Calculated properties

TaNbNi (space group Ima2) by SevenNet-0 (machine-learned potential) -> enthalpy of formation -0.24 eV atom⁻¹
GeHf₃C₃Sn (space group Pmm2) by r2SCAN+rVV10 -> enthalpy of formation -0.12 eV atom⁻¹
KScZr₂O₆ (space group Imm2) by revTPSS (remark: doubtful: it includes the strain energy of another functional's geometry) -> enthalpy of formation -3.12 eV atom⁻¹
Co₃Al₂Ge₂ (space group Immm) by PBEsol -> enthalpy of formation -0.40 eV atom⁻¹
Pt₂NiIn (space group P4/mmm) by r2SCAN -> enthalpy of formation -0.36 eV atom⁻¹
ordered CdS₀.₇₅Se₀.₁₂₅Te₀.₁₂₅ (space group R3m) by PET-OMAD-S (machine-learned potential) -> enthalpy of formation -0.57 eV atom⁻¹
Ca₂SeF₂ (space group I4/mmm) by r2SCAN+SOC -> enthalpy of formation -3.41 eV atom⁻¹
TiNi₆In (space group P4/mmm) by SCAN (remark: doubtful: it includes the strain energy of another functional's geometry) -> enthalpy of formation -0.27 eV atom⁻¹
ZrNbSiC (space group P-6m2) by HSE06 -> enthalpy of formation -0.78 eV atom⁻¹
Sc₄AsS₃ (space group I4/mmm) by PET-OMAD-S (machine-learned potential) -> enthalpy of formation -1.89 eV atom⁻¹
Au₄CuSi (space group Cmmm) by optB86b-vdW (remark: doubtful: it includes the strain energy of another functional's geometry) -> enthalpy of formation 0.03 eV atom⁻¹
Zr₄PdZn (space group P4/mmm) by BLYP (remark: doubtful: it includes the strain energy of another functional's geometry) -> enthalpy of formation -0.38 eV atom⁻¹